Task: estimate the HSE06 result for a (110) slab of Ca₃AgIn₂ in P4/mmm, no. 123 (t_film = 5.2 Å) (remark: doubtful).
Answer: work function 3.01 eV

Task: estimate the rVV10 result for a neutral Au-on-As antisite (Au_{As}) in AuAsTe in Pca2₁, no. 29 (24 atoms per supercell, pure elements as reference).
Answer: formation energy 0.96 eV

Task: estimate the r²SCAN result for the neutral C interstitial (Cᵢ) in Au₃In in Pm3̄m, no. 221 (32-site supercell).
Answer: density of states within about 0.4 eV of the Fermi level 0.323 states/eV per atom

Q: What does SCAN0 give for NaScP₂S₆ in Fdd2, no. 43?
A: The calculated widest gap near the Fermi level is 4.753 eV and the calculated gap between filled and empty levels is 4.753 eV.

Q: What does optB88-vdW give for a neutral H interstitial in BaMg4In8 in C2/m (26-atom cell)?
A: The density of states within about 0.4 eV of the Fermi level is 0.379 states/eV per atom.

Task: estimate the PBEsol result for a (100) slab of ZrGa₂Al in I4̄m2, no. 119 (t_film = 7.7 Å).
Answer: density of states within about 0.2 eV of the Fermi level 0.561 states/eV per atom

Task: estimate the r²SCAN result for Nb₄Ni₃PtSi₈ in I4̄2m, no. 121.
Answer: density of states within about 0.4 eV of the Fermi level 0.531 states/eV per atom and energy of mixing from NbNiSi2 and NbPtSi2 in the P4/nmm structure -3.043 meV/atom

Q: What does SevenNet-0 (machine-learned potential) give for a substitutional Ru impurity at the Se site (Ru_{Se}) (site 3 of 3) in HfSe₃ (hafnium triselenide) in P2₁/m, no. 11 (1-in-24 replacement) (remark: doubtful: it includes the strain energy of another functional's geometry)?
A: The substitution energy is 2.99 eV.

Q: What does LDA give for neutral interstitial In (Inᵢ) in Mg₆In₈Ga in R3̄, no. 148 (30 atoms per supercell, pure elements as reference) (remark: doubtful: it includes the strain energy of another functional's geometry)?
A: The formation energy is 0.07 eV.

Task: estimate the LDA result for TiW in Cmme, no. 67.
Answer: density of states within about 0.2 eV of the Fermi level 1.379 states/eV per atom and mean Fermi velocity 2.973 10⁵ m/s

Q: What does r²SCAN give for a neutral missing C atom (V_{C}) (site 2 of 2) in Nb₂CN in P3m1, no. 156 (32-site supercell)?
A: The density of states within about 0.4 eV of the Fermi level is 0.382 states/eV per atom.

Task: estimate the PBEsol result for Fe substituting for Pd (site 4 of 4) in Zr2Pd9Zn in P4/mmm (1 in 36).
Answer: substitution energy 0.94 eV

Q: What does LDA give for a substitutional Ge impurity at the Ti site (Ge_{Ti}) in cubic Laves phase TiCo₂ (with 25% germanium)?
A: The density of states within about 0.4 eV of the Fermi level is 1.329 states/eV per atom.

Q: What does MACE-MPA-0 (machine-learned potential) give for InGa₂Sb₃ in Cmc2₁, no. 36?
A: The bulk modulus is 46 GPa.

Q: What does HSE06 give for a substitutional P impurity at the Te site (P_{Te}) in Cd₂HgSeTe₂ in C2, no. 5 (1-in-8 replacement)?
A: The calculated widest gap near the Fermi level is 0.752 eV and the calculated gap between filled and empty levels is 0.000 eV.

Q: What does r²SCAN give for a (001) slab of ScHfAg in Pnma, no. 62 (t_film = 6.0 Å)?
A: The surface energy is 2.18 J/m2.